First-principles data

At the DFT-PBEsol level, a neutral P vacancy (site 3 of 4) in Al5P4As in Cm (50-atom cell) shows a net spin moment of the cell of 1 μB and a largest spin moment on one atom of 0.095 μB.

At the SG4 level, Mg5Ag6Pb in C2/m shows a density of states within about 0.4 eV of the Fermi level of 0.278 states/eV per atom.

According to SG4, tetragonal Pd2AgSn intermetallic in P4/mmm has a density of states within about 0.4 eV of the Fermi level of 0.490 states/eV per atom.

At the DFT-r2SCAN level, Ni18Al4GaSi in I4/mmm shows a net moment of 0.20 μB/atom.

At the DFT (LDA) level, ZrTiS4 in P-1 shows a calculated band gap of 0.20 eV.

According to DFT-PBEsol, the (11-20) surface of trigonal hafnium zirconium carbide HfZrC in P3m1 (4.9 Å film) has a density of states within about 0.2 eV of the Fermi level of 0.999 states/eV per atom.

At the DFT-r2SCAN level, the (010) surface of monoclinic Au6In2Sn intermetallic in C2/m (8.0 Å film) shows a work function of 4.60 eV.

At the PBEsol+DMFT level, Ti substituting for Hf (Ti_Hf) in trigonal hafnium chromium boride Hf2CrB6 in P-31m (1 in 6) shows a largest lasting moment of a d shell in the paramagnet of 1.399 μB and a largest instantaneous moment of a d shell of 2.342 μB.

At the LC-ωPBE level, triclinic Cu3AgHg2Sn2S4Se4 in P1 (remark: doubtful: it includes the strain energy of another functional's geometry) shows an energy of mixing from Cu2HgSnS2Se2 and Ag2HgSnS2Se2 in the P1 structure of 11.49 meV/atom.

At the WC level, Se substituting for P (Se_P) (site 4 of 4) in triclinic zirconium phosphide Zr7P4 in P-1 (1 in 16) (remark: doubtful: it includes the strain energy of another functional's geometry) shows a substitution energy of 0.59 eV.

At the vdW-DF2 level, rhombohedral manganese palladium sulfide MnPdS2 in R-3m (remark: doubtful: it includes the strain energy of another functional's geometry) shows an energy of formation of -0.60 eV/atom.

At the DFT-HSE06 level, the (10-10) surface of rhombohedral SrIrRh2Ga4 intermetallic in R-3m (4.8 Å film) (remark: doubtful: it includes the strain energy of another functional's geometry) shows a surface energy of 1.42 J/m2.